First-principles data

According to HSE06, the complex formed by an iron-for-gallium substitution and a calcium-for-gallium substitution in GaN (charge +1, spin 5/2, about Cs symmetry, nucleus: Ga with 4 N at 1.94 to 1.97 Å, 3.17 Å from the atom with the most spin, mean of 2 alike) (remark: the ground state is unsure; the isotropic part lacks core polarization) has an isotropic ⁶⁹Ga hyperfine coupling a of 8.39 MHz and an axial ⁶⁹Ga hyperfine coupling b (A∥ = a + 2b) of 0.94 MHz.